Simulation summary

According to DFT (PBEsol), Ta diffusion along the Σ3 (111)[1-10] symmetric tilt grain boundary in fcc Cu (remark: the same calculation in r2SCAN missed its lab check) has a segregation energy, E$_{seg}$, with respect to the most stable bulk site in Cu (negative for attraction) of 0.00 eV.
At the r2SCAN on r2SCAN+rVV10 geometries level, the reaction La-O + CH3OH → La-OCH3 + H-O of one molecule with one La-O bond in non-crystalline LaAlO$_3$ (one 2.45 Å bond, chosen for its low-lying saddle point, between the attacked La (bonded to 7 O) and the leaving O (bonded to 1 Al and 2 La, at 96° and 122° to the bond)) (remark: the same calculation in r2SCAN+rVV10 missed its lab check on reaction energies; a learned potential made the glass; other bonds change too; the search is unsure in glasses with a metal; the molecule falls apart with no barrier; the attacked bond doesn't fully break; includes a lasting rearrangement of the glass) shows a reaction energy relative to the gas-phase molecule and the pristine glass (negative = exothermic) of 0.29 eV.